Calculated properties

| crystal | symmetry | method | remark | result |
|---|---|---|---|---|
| BiCsMnSe₃ | Cmcm | DFT-HSE06 | - | theoretical minimum direct band gap 1.54 eV; theoretical band gap with SOC 1.07 eV |
| Li3Ni2Co2O8 | P-1 | r²SCAN+U | - | theoretical minimum direct band gap 0.66 eV |
| Ba₂Sb₂Sn | Cmc2₁ | DFT-HSE06 | - | theoretical minimum direct band gap 0.86 eV; theoretical band gap with SOC 0.34 eV; theoretical smallest same-k valence-to-conduction gap with SOC 0.80 eV |
| Pr(NO3)3·6H2O | P-1 | DFT-HSE06 | 4f levels left out | theoretical minimum direct band gap 5.36 eV |
| BaBrFeO₂ | C2/m | DFT-HSE06 | - | theoretical minimum direct band gap 3.51 eV |
| O₆PtRhSr₂ | C2/m | DFT-HSE06 | - | theoretical minimum direct band gap 1.37 eV |
| CCrNaO₇S | P2₁ | DFT-HSE06 | - | theoretical minimum direct band gap 4.91 eV |
| Cr3H9S2O15 | P1 | DFT-HSE06 | - | theoretical minimum direct band gap 4.85 eV |